With DFT (r2SCAN), we obtain for Ti4Ir7Ge6 [Im-3m] a theoretical VBM–CBM gap of 0.00 eV.